Simulation summary

| crystal | functional | remark | result |
|---|---|---|---|
| Pt(111)/Mg-terminated KMgF$_3$(001) stack | r²SCAN+rVV10 with HSE06 band edges | - | n-type barrier height 5.66 eV |
| Li/CdSe(0001) metal-semiconductor junction | r²SCAN with HSE06 band edges | this method failed a lab check: a barrier's change between two contacts on one III–V crystal; this method failed a lab check: a barrier's change between two nitrides or other such compounds on Si or Ge | n-type barrier height -1.22 eV; p-type barrier height 2.64 eV |